compound, case, method, remark, result
B + Sc system (two neutral atoms in free space), "lowest electronic state found, the interaction energy over the bare nuclei's repulsion", scalar-relativistic r²SCAN, not checked against measurements, screening function (0.35 Å apart) 0.165; screening function (0.4 Å apart) 0.136; screening function (0.45 Å apart) 0.113; screening function (0.5 Å apart) 0.0960; screening function (0.6 Å apart) 0.0694; screening function (0.7 Å apart) 0.0479
an isolated pair of neutral As and Pb atoms, "lowest electronic state found, the interaction energy over the bare nuclei's repulsion", scalar-relativistic r²SCAN, "not checked against measurements; lacks spin-orbit coupling, which matters here", screening function (1.1 Å apart) 0.00407; screening function (1.2 Å apart) 0.00283; screening function (1.3 Å apart) 0.00196; screening function (1.4 Å apart) 0.00135; screening function (1.5 Å apart) 0.000917; screening function (1.6 Å apart) 0.000600
H + Y system (two neutral atoms in free space), "lowest electronic state found, the interaction energy over the bare nuclei's repulsion", scalar-relativistic r²SCAN, not checked against measurements, screening function (0.6 Å apart) 0.0698; screening function (0.7 Å apart) 0.0492; screening function (0.8 Å apart) 0.0347; screening function (0.9 Å apart) 0.0243; screening function (1 Å apart) 0.0166; screening function (1.1 Å apart) 0.0105
Ni + Cs system (two neutral atoms in free space), "lowest electronic state found, the interaction energy over the bare nuclei's repulsion", scalar-relativistic r²SCAN, not checked against measurements, screening function (1.3 Å apart) 0.00214; screening function (1.4 Å apart) 0.00142; screening function (1.5 Å apart) 0.000912; screening function (1.6 Å apart) 0.000558; screening function (1.8 Å apart) 0.000152; screening function (2 Å apart) -1.65e-05
Na + Al system (two neutral atoms in free space), "lowest electronic state found, the interaction energy over the bare nuclei's repulsion", scalar-relativistic r²SCAN, not checked against measurements, screening function (0.1 Å apart) 0.519; screening function (0.125 Å apart) 0.456; screening function (0.15 Å apart) 0.405; screening function (0.2 Å apart) 0.323; screening function (0.25 Å apart) 0.256; screening function (0.3 Å apart) 0.204
an isolated pair of neutral Zn and Sb atoms, "lowest electronic state found, the interaction energy over the bare nuclei's repulsion", scalar-relativistic r²SCAN, not checked against measurements, screening function (1.3 Å apart) 0.00251; screening function (1.4 Å apart) 0.00175; screening function (1.5 Å apart) 0.00122; screening function (1.6 Å apart) 0.000840; screening function (1.8 Å apart) 0.000374; screening function (2 Å apart) 0.000141
Mg + Tl system (two neutral atoms in free space), "lowest electronic state found, the interaction energy over the bare nuclei's repulsion", scalar-relativistic r²SCAN, not checked against measurements, screening function (0.25 Å apart) 0.164; screening function (0.3 Å apart) 0.127; screening function (0.35 Å apart) 0.0998; screening function (0.4 Å apart) 0.0799; screening function (0.45 Å apart) 0.0644; screening function (0.5 Å apart) 0.0521
Cr + Zn system (two neutral atoms in free space), "lowest electronic state found, the interaction energy over the bare nuclei's repulsion", scalar-relativistic r²SCAN, not checked against measurements, screening function (0.6 Å apart) 0.0362; screening function (0.7 Å apart) 0.0242; screening function (0.8 Å apart) 0.0169; screening function (0.9 Å apart) 0.0120; screening function (1 Å apart) 0.00852; screening function (1.1 Å apart) 0.00605